Simulation summary

monoclinic HfO2 (No. 14), (Ba_Hf–Ba_Hf) defect complex, charge -1, spin 1/2, about C1 symmetry, nucleus: Hf with 7 O at 2.01 to 2.28 Å, 2.01 Å from the atom with the most spin / PBEsol on HSE06 geometries (remark: this charge is never the stable one; the isotropic part lacks core polarization) / isotropic ¹⁷⁷Hf hyperfine coupling a: -20.0 MHz / axial ¹⁷⁷Hf hyperfine coupling b (A∥ = a + 2b): -0.53 MHz
reaction Ru(CH2CHCH2)2(cod)* → Ru(CH2CHCH2)2* + cod* on Ru(0001) precovered with 1.9 CH2CHCH2 per nm², 1.59 nm² cell, cod: 1,5-cyclooctadiene / RPBE//rev-vdW-DF2 (remark: DFT didn't follow the whole path; the saddle is mainly another motion than the bond's breaking; the reactant is unbound in this method, so this means little) / activation barrier from the adsorbed reactant: 2.61 eV